Computed values

PBEsol, harmonic predicts that ThIr<sub>2</sub>BeSi (thorium iridium beryllium silicide) (space group I4mm) (element: Ir) has a lowest optical phonon at Γ (negative if imaginary) by PBEsol of 102 cm⁻¹, a highest phonon at Γ without the LO shift by PBEsol of 508 cm⁻¹, a lowest phonon among the waves that double the cell (negative if imaginary) by PBEsol of 76 cm⁻¹, a most imaginary phonon (negative, or 0 if there is none) by PBEsol of 0 cm⁻¹, a top of the phonon spectrum by PBEsol of 511 cm⁻¹ and a mean phonon frequency by PBEsol of 237 cm⁻¹. r²SCAN linear response, Monte Carlo predicts that chalcopyrite AgFeSe2 (space group I-42d) (transition: Néel) has a Néel temperature by linear response of 730 K. r²SCAN+D4 gives ScPtAs (scandium platinum arsenide) (space group F-43m) a volume of 19.0 Å³ per atom. PBEsol with the coupling to phonons predicts that Nb<sub>2</sub>Se (niobium selenide) (space group P4/nmm) has a Sommerfeld coefficient γ of 7.82 mJ/(mol K²). anisotropic Eliashberg theory in PBEsol predicts that NaAlGe (sodium aluminum germanide) (space group P4/nmm) has a superconducting temperature by anisotropic Eliashberg theory of 0.3 K. PBEsol predicts that TiOsS (space group F-43m) has an energy of formation of -0.28 eV per atom. r2SCAN predicts that Pb<sub>4</sub>MgIn<sub>2</sub>O<sub>8</sub> (lead magnesium indium oxide) (space group P-1) has an energy of formation of -1.54 eV per atom. an independent-particle absorption spectrum (r²SCAN, shifted to HSE06's gap) predicts that Zn<sub>2</sub>MoO<sub>4</sub>(TeO<sub>3</sub>) (space group P2<sub>1</sub>) has a birefringence at 589 nm of 0.030, a refractive index at 589 nm of 2.05 and a calculated height of the onset of absorption above the band gap of 0.00 eV. In experiments on CuS (P63/mmc), the cohesive energy is 668 kJ/mol (heats of formation). In experiments on CuS (covellite, P63/mmc), the density is 4.602 g/cm³ (calculated from unit cell). r²SCAN+rVV10 predicts that CuS (copper sulfide) (space group F-43m) has a density of 4.66 g/cm³, an energy above competing phases of 16 meV/atom, a cohesive energy of 3.88 eV/atom and a states at Fermi level of 0.81 per eV per atom. r²SCAN+rVV10 predicts that ZrBr<sub>2</sub>Cl (space group Cmcm) has a volume of 29.2 Å³ per atom. r²SCAN, from the optical spectrum predicts that SrPd intermetallic (space group Pm-3m) has a plasma energy of the free electrons of 3.27 eV. PBEsol with the coupling to phonons predicts that BaLaCu<sub>2</sub>Sb<sub>2</sub> (barium lanthanum copper antimonide) (space group P-3m1) has a Sommerfeld coefficient γ of 12.27 mJ/(mol K²). GW (G₀W₀@r²SCAN) predicts that Mg<sub>2</sub>In<sub>2</sub>Te<sub>5</sub> (magnesium indium telluride) (space group P-3m1) has a calculated band gap of 1.34 eV. r2SCAN gives Zr<sub>2</sub>PH<sub>2</sub> (space group P-3m1) a volume of 13.0 Å³ per atom. r²SCAN, from the optical spectrum predicts that ScZr2Co3 (space group P-3m1) has a plasma energy of the free electrons of 4.48 eV. r2SCAN gives MgPd<sub>2</sub>Sn<sub>2</sub> intermetallic (space group P-3m1) a resistivity at 300 K of a square wire 8 nm wide in r2SCAN of 20.6 μΩ cm. r²SCAN+rVV10 predicts that RaZrS<sub>3</sub> (radium zirconium sulfide) (space group Pm-3m) has a net moment of 0.00 μB per atom. r2SCAN gives NaNbO2F2 (space group Pc) an electronic permittivity of 3.34. r²SCAN+rVV10 gives RaB2S4 (space group I4) an energy of formation of -1.10 eV per atom. time-dependent LDA predicts that NiCN<sub>2</sub> (space group P6<sub>3</sub>/mmc) has a main peak of electron energy loss by TDDFT of 23.9 eV. r²SCAN+rVV10 predicts that Rb<sub>2</sub>KSbCl<sub>6</sub> (space group Fm-3m) has a volume of 33.7 Å³ per atom. r2SCAN gives NaHoTi<sub>2</sub>O<sub>6</sub> (sodium holmium titanium oxide) (space group Pbcm) a static permittivity of 51.8. r²SCAN+rVV10 gives LiGaSi<sub>2</sub>N<sub>4</sub> (space group Pc) a calculated band gap of 4.39 eV. r²SCAN+rVV10, from the Fermi surface predicts that Sc<sub>2</sub>ReC<sub>2</sub> (scandium rhenium carbide) (space group C2/m) has a mean plasma frequency of 2.47 eV.